At the optB88-vdW//rev-vdW-DF2 level, CH2OH(ad) on a Rh(211) slab preloaded with 1.7 acac ligands per nm² (1.78 nm² cell, acac: acetylacetonate) (remark: the same calculation in rev-vdW-DF2 missed its lab check on clean surfaces; the clean surface's cell may differ in width) shows an E_ads − E_ads(clean surface), positive if weaker of 0.00 eV. At the RPBE//rev-vdW-DF2 level, Mo((CH3)3CN)2(N(CH3)2)2 adsorbed on Mo(110) precovered with 5.7 CH3 per nm² (supercell area of 1.75 nm²) (remark: the same calculation in rev-vdW-DF2 missed its lab check on clean surfaces; it binds differently on the clean surface) shows an E_ads − E_ads(clean surface), positive if weaker of 1.00 eV. According to optB88-vdW//rev-vdW-DF2, SiH4* on Si-terminated NbSi2(10-12) precovered by CH3O* at 7.8 nm⁻² (supercell area of 1.53 nm²) (remark: the same calculation in rev-vdW-DF2 missed its lab check on clean surfaces; the surface itself rearranges; an adsorbed state may be short-lived; it may split as it lands; it binds differently on the clean surface) has an E_ads − E_ads(clean surface), positive if weaker of 0.43 eV. According to RPBE//rev-vdW-DF2, atomic Cl adsorbed on Ni/Si-terminated NiSi(111) precovered with 0.6 iPr-dad per nm² (1.54 nm² cell, iPr-dad: 1,4-diisopropyl-1,4-diazabutadiene) (remark: the same calculation in rev-vdW-DF2 missed its lab check on clean surfaces; the clean surface's cell may differ in width) has an E_ads − E_ads(clean surface), positive if weaker of -0.05 eV. At the r2SCAN+rVV10//rev-vdW-DF2 level, SiHCl2 adsorbed on Si-terminated CoSi2(111) precovered with 1.3 iPr-amd per nm² (1.49 nm² cell, iPr-amd: N,N'-diisopropylacetamidinate) (remark: the same calculation in rev-vdW-DF2 missed its lab check on clean surfaces; the clean surface's cell may differ in width) shows an E_ads − E_ads(clean surface), positive if weaker of -0.25 eV. According to r2SCAN+rVV10//rev-vdW-DF2, SiH3N(CH3)2 adsorbed on a silicon-terminated C54 TiSi2(111) surface already carrying 8.8 CH3 per square nanometer (supercell area of 1.36 nm²) (remark: the same calculation in rev-vdW-DF2 missed its lab check on clean surfaces; the surface itself rearranges; an adsorbed state may be short-lived; it may split as it lands; may include a further rebuilding of the surface; it binds differently on the clean surface) has an E_ads − E_ads(clean surface), positive if weaker of 0.75 eV. According to optB88-vdW//rev-vdW-DF2, TaI5 adsorbed on Si-terminated TaSi2(10-12) with 11.8 × 10¹⁴ atoms/cm² of predeposited Si (supercell area of 1.53 nm²) (remark: the same calculation in rev-vdW-DF2 missed its lab check on clean surfaces; an adsorbed state may be short-lived; the clean surface was searched harder than the layer) has an E_ads − E_ads(clean surface), positive if weaker of 0.54 eV. According to optB88-vdW//rev-vdW-DF2, Cu(acac)2 adsorbed on Al-terminated θ-CuAl2(001) precovered with 21.9 Cu per nm² (1.83 nm² cell, acac: acetylacetonate) (remark: the same calculation in rev-vdW-DF2 missed its lab check on clean surfaces; the surface itself rearranges; the layer rearranges into a lower form than its reference; an adsorbed state may be short-lived; it may split as it lands; the layer is metastable; the clean surface was searched harder than the layer) has an E_ads − E_ads(clean surface), positive if weaker of 1.40 eV. According to RPBE//rev-vdW-DF2, Ni(CH2CHCH2)2 on Ni-terminated δ-Ni2Si(100) (b < a < c setting) with 2.9 N(CH3)2 nm⁻² preadsorbed (supercell area of 1.05 nm²) (remark: the same calculation in rev-vdW-DF2 missed its lab check on clean surfaces; the layer rearranges into a higher form than its reference, and a lower one may exist; an adsorbed state may be short-lived; it binds differently on the clean surface) has an E_ads − E_ads(clean surface), positive if weaker of 2.25 eV. According to RPBE//rev-vdW-DF2, SiHCl3 adsorbed on Si-terminated Mo3Si(110) precovered with 3.7 PF3 per nm² (1.35 nm² cell) (remark: the same calculation in rev-vdW-DF2 missed its lab check on clean surfaces; it binds differently on the clean surface) has an E_ads − E_ads(clean surface), positive if weaker of 0.33 eV. According to rev-vdW-DF2, SiHCl2 on Si-terminated tetragonal MoSi2(112) in the presence of preadsorbed bromine (6.5 × 10¹⁴ atoms/cm²) (supercell area of 1.24 nm²) (remark: this method missed its lab check on clean surfaces; the surface itself rearranges; the layer rearranges into a higher form than its reference, and a lower one may exist; an adsorbed state may be short-lived; the layer has a lower arrangement that the search missed) has an E_ads − E_ads(clean surface), positive if weaker of 0.88 eV. According to r2SCAN+rVV10//rev-vdW-DF2, AlH(CH3)2 adsorbed on Al-terminated γ-TiAl(110) precovered with 3.7 CH3CH(CH3)O per nm² (supercell area of 1.37 nm²) (remark: the same calculation in rev-vdW-DF2 missed its lab check on clean surfaces; an adsorbed state may be short-lived; the search may have missed a lower arrangement of the layer; the slab's lower magnetic state isn't used; it binds differently on the clean surface) has an E_ads − E_ads(clean surface), positive if weaker of 0.20 eV. At the optB88-vdW//rev-vdW-DF2 level, HCHO adsorbed on Ir(111) precovered with 1.9 hfac per nm² (1.61 nm² cell, hfac: hexafluoroacetylacetonate) (remark: the same calculation in rev-vdW-DF2 missed its lab check on clean surfaces; an adsorbed state may be short-lived; the clean surface's cell may differ in width) shows an E_ads − E_ads(clean surface), positive if weaker of 0.00 eV. According to RPBE//rev-vdW-DF2, SiH3N(CH3)2 adsorbed on Si-terminated IrSi(011) (axes b < a < c) precovered with 3.8 N(CH3)2 per nm² (supercell area of 1.57 nm²) (remark: the same calculation in rev-vdW-DF2 missed its lab check on clean surfaces; the layer rearranges into a higher form than its reference, and a lower one may exist; it may split as it lands; a pose with a barely broken bond is lower; an adsorbed state may be short-lived) has an E_ads − E_ads(clean surface), positive if weaker of 2.02 eV. According to optB88-vdW//rev-vdW-DF2, CH3CHOH on the DMBD-covered Ru(0001) surface (1.3 DMBD nm⁻²) (1.59 nm² cell, dmbd: 2,3-dimethylbutadiene) (remark: the same calculation in rev-vdW-DF2 missed its lab check on clean surfaces; the clean surface's cell may differ in width) has an E_ads − E_ads(clean surface), positive if weaker of 0.06 eV. At the r2SCAN+rVV10//rev-vdW-DF2 level, AlH(CH3)2 on Al/Ni-terminated NiAl(110) with preadsorbed Cp (3.7 nm⁻²) (supercell area of 1.64 nm²) (remark: the same calculation in rev-vdW-DF2 missed its lab check on clean surfaces; the layer rearranges into a higher form than its reference, and a lower one may exist; the clean surface's cell may differ in width) shows an E_ads − E_ads(clean surface), positive if weaker of 0.59 eV. According to rev-vdW-DF2, Al(CH3)2Cl(ads) on (Al,Sc)-terminated Al3Sc(111) with I preadsorbed at 5.2 nm⁻² (supercell area of 1.16 nm²) (remark: this method missed its lab check on clean surfaces; the layer rearranges into a higher form than its reference, and a lower one may exist; an adsorbed state may be short-lived) has an E_ads − E_ads(clean surface), positive if weaker of 0.55 eV. At the optB88-vdW//rev-vdW-DF2 level, atomic H adsorbed on Co/Si-terminated CoSi(100) precovered with 5.1 P per nm² (1.56 nm² cell) (remark: the same calculation in rev-vdW-DF2 missed its lab check on clean surfaces; the clean surface's cell may differ in width) shows an E_ads − E_ads(clean surface), positive if weaker of 0.04 eV. According to rev-vdW-DF2, AlI3_ad on the RhAl(110) facet terminated by both Al and Rh and already bearing CH2CHCH2 at a surface density of 3.0 nm⁻² (supercell area of 1.01 nm²) (remark: this method missed its lab check on clean surfaces; an adsorbed state may be short-lived; it may split as it lands) has an E_ads − E_ads(clean surface), positive if weaker of 0.71 eV. At the RPBE//rev-vdW-DF2 level, WOCl4 adsorbed on Si-terminated tetragonal WSi2(112) precovered with 12.1 O per nm² (1.24 nm² cell) (remark: the same calculation in rev-vdW-DF2 missed its lab check on clean surfaces; the surface itself rearranges; it may split as it lands; an adsorbed state may be short-lived; may include a further rebuilding of the surface; the clean surface was searched harder than the layer; it binds differently on the clean surface) shows an E_ads − E_ads(clean surface), positive if weaker of 0.74 eV. According to optB88-vdW//rev-vdW-DF2, Ru(dmbd)(CO)3 adsorbed on Al-terminated RuAl(100) precovered with 22.3 Ru per nm² (1.61 nm² cell, dmbd: 2,3-dimethylbutadiene) (remark: the same calculation in rev-vdW-DF2 missed its lab check on clean surfaces; an adsorbed state may be short-lived; it may split as it lands; the search may have missed a lower arrangement of the layer; it binds differently on the clean surface) has an E_ads − E_ads(clean surface), positive if weaker of -3.82 eV. At the RPBE//rev-vdW-DF2 level, SiH3CH3 adsorbed on Si-terminated MnP-type RhSi(011) (axes b < a < c) precovered with 8.8 CH3 per nm² (supercell area of 1.58 nm²) (remark: the same calculation in rev-vdW-DF2 missed its lab check on clean surfaces; the layer rearranges into a lower form than its reference; the search may have missed a lower arrangement of the layer; it binds differently on the clean surface) shows an E_ads − E_ads(clean surface), positive if weaker of -0.05 eV. According to r2SCAN+rVV10//rev-vdW-DF2, TiBr4 adsorbed on Al-terminated Al3Ti(110) precovered with 17.1 H per nm² (supercell area of 1.4 nm²) (remark: the same calculation in rev-vdW-DF2 missed its lab check on clean surfaces; may include the slab's own magnetism; the program warned about an electronic state; the search may have missed a lower arrangement of the layer; it binds differently on the clean surface) has an E_ads − E_ads(clean surface), positive if weaker of 0.83 eV. At the r2SCAN+rVV10//rev-vdW-DF2 level, SiH2I2 adsorbed on Si-terminated PtSi(011) (axes b < a < c) precovered with 10.1 F per nm² (1.58 nm² cell) (remark: the same calculation in rev-vdW-DF2 missed its lab check on clean surfaces; the surface itself rearranges; the layer rearranges into a lower form than its reference; an adsorbed state may be short-lived; it may split as it lands; the layer has a lower arrangement that the search missed; may include a further rebuilding of the surface; it binds differently on the clean surface) shows an E_ads − E_ads(clean surface), positive if weaker of 0.17 eV.